First-principles data

When the gas-phase dissociation GeO → Ge + O is calculated with r2SCAN-D4//ωB97X-D3(BJ) (remark: not checked against measurements; an atom's spin-orbit lowering may be too small), the bond dissociation energy at 0 K is 6.75 eV.

When polar orthorhombic (Pca21) HfO2 with Al on 6.25% of the cation sites, Y on 6.25% of the cation sites and compensating vacancies on 3.12% of the O sites (stress-free, one quasi-random Hf28Al2Y2O62 cell) is calculated with HSE (remark: the polar phase is strongly distorted; the cell is held, and may deform if free), the mean static permittivity (at fixed strain) is 25.8, the static permittivity along the long axis a (at fixed strain) is 18.8, the static permittivity along b (at fixed strain) is 27.6 and the static permittivity along the polar axis c (at fixed strain) is 31.2.

When OH on an outer site of N in free-standing monolayer MoSi2N4 is calculated with HSE, the most stable charge with Fermi level in mid gap is 0.00 e and the only stable charge is 0.00 e.

When a Zn atom (neighbours O at 1.96, 1.96 and 2.08 Å; nearest metal Zn at 2.89 Å; 1.95 Å from the defect) at an O vacancy holding one H (charge 0; as H on metal; the missing O was bonded to 1 Ga and 2 Zn; nearest metals Ga at 1.8 Å, Zn at 1.9 Å, Zn at 2.1 Å, Zn at 2.8 Å and Zn at 3.8 Å) in a-InGaZnO₄ (low density, 5.24 g/cc) is calculated with HSE06 on r2SCAN geometries (remark: a learned potential made the glass; it may ionize in a larger cell; this form is never the stable one in HSE06), the net s spin on the atom (in its PAW sphere) is 0.057 electrons, the net p spin on the atom (in its PAW sphere) is 0.043 electrons and the net d spin on the atom (in its PAW sphere) is 0.005 electrons.